Calculated properties

Crystal; System; Functional; Remark; Result
hydroxylated monoclinic HfO2(-111) surface with terminal and bridging OH densities of 2.3 and 2.3 nm⁻², respectively; reaction O-H* + SiMe3(NMe2) → O-SiMe3* + HNMe2 (first ligand exchange), surface supercell of 1.31 nm²; r²SCAN+rVV10; other bonds change too; length of the new Si-O bond in the product 1.66 Å
silicon (100) surface in the 2×1 reconstruction with one hydrogen atom at each end of every dimer; etch step (*Si)2(*SiH)Si(NH2) + H2O(g) → (*Si)2Si(NH2)(OH) + *SiH2 (H2O breaking the Si-Si dimer bond), in-plane cell area of 1.18 nm²; r²SCAN+rVV10; -; "length of the new Si-O bond in the product 1.66 Å; length of the new Si-H bond in the product 1.48 Å"
a-SiO2 surface, OH coverage 4.1 nm⁻²; "reaction O-SiHCl2* + H2O → O-SiHCl(OH)* + HCl (co-reactant's ligand exchange; following O-H* + SiHCl3 → O-SiHCl2* + HCl; the grafted Si is bonded to one O of the surface), surface supercell of 1.45 nm²"; r²SCAN+rVV10; one patch of a glass that a learned potential made; "length of the new Si-O bond in the product 1.63 Å; length of the new H-O bond in the product 0.97 Å"
amorphous Ta2O5 with 4.7×10¹⁴ OH/cm²; reaction O-H* + SiMe2(NMe2)2 → O-SiMe2(NMe2)* + HNMe2 (SiMe2(NMe2)2 = bis(dimethylamino)dimethylsilane), supercell area of 1.27 nm²; r²SCAN+rVV10; "one patch of a glass that a learned potential made; the slab has a lower form"; length of the new Si-O bond in the product 1.68 Å
amorphous Al2O3 with 7.2 OH per nm²; reaction O-H* + SiMe3(OMe) → O-SiMe3* + MeOH (SiMe3(OMe) = methoxytrimethylsilane), 1.11 nm² cell; r²SCAN+rVV10; "one patch of a glass that a learned potential made; the slab has a lower form"; length of the new Si-O bond in the product 1.68 Å
a-Si2N2O with mixed termination (1.7 NH2 + 3.4 OH + 3.4 NH per nm²); reaction O-H* + Si2H6 → O-SiH2(SiH3)* + H2, supercell area of 1.18 nm²; r²SCAN+rVV10; "its edge-sharing tetrahedra may be unusually reactive; one patch of a glass that a learned potential made; the slab has a lower form"; length of the new Si-O bond in the product 1.64 Å
β-Ga2O3(010), bare; reaction SiMe3(NMe2) → SiMe3* + NMe2* (dissociative adsorption), surface supercell of 1.37 nm²; r²SCAN+rVV10; -; "length of the new Si-O bond in the product 1.69 Å; length of the new N-Ga bond in the product 2.01 Å"
bare bixbyite In2O3(111); reaction SiMe3(NMe2) → SiMe3* + NMe2* (dissociative adsorption), surface supercell of 1.78 nm²; r²SCAN+rVV10; -; "length of the new Si-O bond in the product 1.69 Å; length of the new N-In bond in the product 2.40 Å"